{"compound": "OH-terminated amorphous SiO2 (4.1 OH nm⁻²)", "system": "reaction O-H* + Hf(OiPr)4 → O-Hf(OiPr)3* + iPrOH (Hf(OiPr)4 = tetraisopropoxohafnium) at a full inhibitor layer of (dimethylamino)trimethylsilane (bound by SiMe3(NMe2) + H* → SiC3H9* + C2H7N; 2.8 per nm²), less one molecule per cell,, supercell area of 1.45 nm²", "method": "ωB97M-V//r2SCAN+rVV10", "remark": "not checked against measurements; one patch of a glass that a learned potential made; the slab has a lower form", "ΔE_rxn (separated reactants → adsorbed products) [eV]": -1.67, "ΔE, separated reactants → separated products [eV]": -0.56}
{"compound": "elementary step CHOH* → COH* + H* at the Co/Si-terminated (100) surface of CoSi", "method": "r2SCAN+rVV10//rev-vdW-DF2", "remark": "not checked against measurements; the slab's lower magnetic state isn't used", "reaction energy for separately adsorbed reactants and products [eV]": 0.59}